{"compound": "an O vacancy holding one H in amorphous In-Sn oxide (In:Sn = 1:1)", "system": "Fermi level at the conduction band minimum, against ½O2 and ½H2", "method": "DFT-HSE06", "remark": "a learned potential made the glass; not checked against measurements", "standard deviation of the defect formation energy across sites (q = +1) [eV]": 0.44}
{"compound": "interstitial H in amorphous In-Sb oxide (In:Sb = 5:1)", "system": "Fermi level at the conduction band minimum, against ½H2", "method": "HISS", "remark": "a learned potential made the glass; not checked against measurements; some of its traps are shallow in r2SCAN, and may ionise in a larger cell", "standard deviation of the defect formation energy across sites (q = -1) [eV]": 0.52}
{"compound": "vacant O site in amorphous In–Ti oxide (In:Ti = 5:1)", "system": "electron chemical potential at the CBM, ½O₂ as the reservoir", "method": "HSE06 (relaxed in HSE06)", "remark": "a learned potential made the glass; not checked against measurements; single trapped electrons weren't searched, and may be lower in hybrids", "standard deviation of the defect formation energy across sites (q = +2) [eV]": 0.49}
{"compound": "vacant O site in amorphous In–W oxide (In:W = 14:1)", "system": "electron chemical potential at the CBM, ½O₂ as the reservoir", "method": "DFT-r2SCAN", "remark": "a learned potential made the glass; not checked against measurements; single trapped electrons weren't searched, and may be lower in hybrids", "standard deviation of the defect formation energy across sites (q = +2) [eV]": 0.47}
{"compound": "vacant O site in amorphous In–Nb oxide (In:Nb = 5:1)", "system": "electron chemical potential at the CBM, ½O₂ as the reservoir", "method": "HSE06 (relaxed in HSE06)", "remark": "a learned potential made the glass; not checked against measurements; single trapped electrons weren't searched, and may be lower in hybrids", "standard deviation of the defect formation energy across sites (q = +2) [eV]": 0.42}
{"compound": "O vacancy filled by one H in amorphous Ga-Sn-Zn oxide, Ga:Sn:Zn atomic ratio 1:2:4", "system": "n-type limit (EF at the CBM), references ½O₂ and ½H₂", "method": "HISS", "remark": "a learned potential made the glass; not checked against measurements; some of its traps are shallow in r2SCAN, and may ionise in a larger cell; at some sites another trap is over 1 eV lower", "standard deviation of the defect formation energy across sites (q = -1) [eV]": 0.40}
{"compound": "interstitial F in amorphous Ga-Zn oxide (Ga:Zn = 1:2)", "system": "Fermi level at the conduction band minimum, against ½F2", "method": "HSE06 (relaxed in HSE06)", "remark": "a learned potential made the glass; not checked against measurements", "standard deviation of the defect formation energy across sites (q = -1) [eV]": 0.28}
{"compound": "interstitial Cl in amorphous In-Ga oxide (In:Ga = 1:5)", "system": "Fermi level at the conduction band minimum, against ½Cl2", "method": "DD-PBE0", "remark": "a learned potential made the glass; not checked against measurements", "standard deviation of the defect formation energy across sites (q = -1) [eV]": 0.44}